| Compound | Symmetry | Case | Theory | Remark | Formation energy E_f [eV] |
|---|---|---|---|---|---|
| hexagonal Fe3N (triiron nitride) | #182 | neutral carbon interstitial defect (C(i)), 24-atom cell, N-rich | LAK | doubtful: it includes the strain energy of another functional's geometry | 2.63 |
| cubic KSc3VP4 | #215 | neutral vanadium vacancy (Vac(V)), 36-atom cell, from the pure elements | LDA | - | 1.35 |
| CdBiO2Br | P21/m | neutral Cd vacancy, 30-atom cell, from the pure elements | GGA-PBEsol | - | 4.71 |
| VNbSe4 | P-6m2 | neutral V vacancy, 24-atom cell, from the pure elements | PBE+D3(BJ) | - | 3.79 |
| kyanite (Al2SiO5) | P-1 | neutral Al vacancy (site 3 of 4), 32-atom cell, from the pure elements | LDA | doubtful: it includes the strain energy of another functional's geometry | 13.64 |
| monoclinic La7RuPdTe2 | #8 | neutral ruthenium-on-lanthanum antisite defect (Ru(La)) (site 1 of 7), 33-atom cell, from the pure elements | LDA | - | 1.72 |
| monoclinic ordered Ge0.5Si0.5O2 | #14 | neutral germanium vacancy (V(Ge)), 36-atom cell, from the pure elements | r²SCAN | doubtful: it includes the strain energy of another functional's geometry | 11.97 |
| MgZn5O6 | P3m1 | neutral O vacancy (site 6 of 6), 36-atom cell, from the pure elements | GGA-PBE | - | 5.28 |
| LaRh3B2 | P6/mmm | neutral La-on-Rh antisite, 36-atom cell, from the pure elements | r²SCAN | - | 3.38 |
| monoclinic SiGe2N4 | #11 | neutral silicon vacancy (V(Si)), 28-atom cell, from the pure elements | SevenNet-l3i5 (machine-learned potential) | - | 11.15 |
| trigonal Si6C5Ge | #157 | neutral silicon vacancy (V(Si)) (site 3 of 3), 36-atom cell, from the pure elements | GGA-PBEsol | doubtful: it includes the strain energy of another functional's geometry | 2.69 |
| rhombohedral germanium selenide | - | neutral selenium vacancy (V(Se)), 32-atom cell, Ge-rich | LDA | doubtful: it includes the strain energy of another functional's geometry | 1.90 |
| cubic WO3 (tungsten trioxide) | #221 | neutral oxygen vacancy (V(O)), 32-atom cell, O-rich | GGA-PBE | doubtful: it includes the strain energy of another functional's geometry | 3.44 |
| trigonal ordered Ge0.25Si0.75 | #156 | neutral silicon vacancy (V(Si)) (site 2 of 9), 48-atom cell, Si-rich | r²SCAN | doubtful: it includes the strain energy of another functional's geometry | 2.83 |
| indium antimonide-I | - | neutral antimony vacancy (V(Sb)), 32-atom cell, In-rich | PET-MAD-S 1.6 (machine-learned potential) | - | 2.28 |
| tetragonal Ni2CuAl3 | #99 | neutral nickel-on-copper antisite defect (Ni(Cu)), 24-atom cell, from the pure elements | MACE-MPA-0 (machine-learned potential) | - | -0.51 |